DFT results

r2SCAN meta-GGA predicts that tetragonal Ti2Ni9In [P4/mmm] has a spectral width of the indefinite-permittivity range of 0.00 eV and a mean imaginary part of the interband dielectric function from 800 to 2500 nm of 47.
r2SCAN meta-GGA gives rhombohedral BaNi2Ir [R-3m] a spectral width of the indefinite-permittivity range of 0.00 eV and a mean imaginary part of the interband dielectric function from 800 to 2500 nm of 29.